With r²SCAN+DMFT at 600 K with a fixed double counting, paramagnetic, we obtain for NiHf2Si2 (C2/m, no. 12) a paramagnet's gap by DMFT of 0.0 eV, a mass enhancement by DMFT of 1.04, a largest instantaneous local moment along one axis by DMFT of 0.96 μB and a paramagnet's largest lasting local moment along one axis by DMFT of 0.04 μB. With PBEsol+DMFT at 600 K with a fixed double counting, paramagnetic, we obtain for CuCo8Zr3 (R3m, no. 160) a paramagnet's gap by DMFT of 0.0 eV, a mass enhancement by DMFT of 1.66, an electronic heat capacity coefficient γ by DMFT, per formula unit of 50.0 mJ/(mol K²), a largest instantaneous local moment along one axis by DMFT of 1.51 μB and a paramagnet's largest lasting local moment along one axis by DMFT of 0.40 μB. With r²SCAN+DMFT at 600 K with a fixed double counting, paramagnetic, we obtain for Fe6Ge2B (P-62m, no. 189) (double counting: fixed, kelvin: 600) a paramagnet's gap by DMFT of 0.0 eV and a paramagnet's largest lasting local moment along one axis by DMFT of 1.64 μB. With PBEsol+DMFT at 600 K with a fixed double counting, paramagnetic, we obtain for GaTi3N (Cmcm, no. 63) a paramagnet's gap by DMFT of 0.0 eV, a mass enhancement by DMFT of 1.19, an electronic heat capacity coefficient γ by DMFT, per formula unit of 8.6 mJ/(mol K²), a largest instantaneous local moment along one axis by DMFT of 1.58 μB and a paramagnet's largest lasting local moment along one axis by DMFT of 0.12 μB.